At the r²SCAN level, Pt3Nb2 (Immm) shows a bulk modulus B_0 of 252 GPa. According to r²SCAN, AlPt2 (Pmma) has a bulk modulus B_0 of 228 GPa. According to r²SCAN, α-Gd2Si2O7 has a bulk modulus B_0 of 136 GPa. At the GGA-PBEsol level, Ga2CuBa3 (C2/c) shows a bulk modulus B_0 of 28 GPa.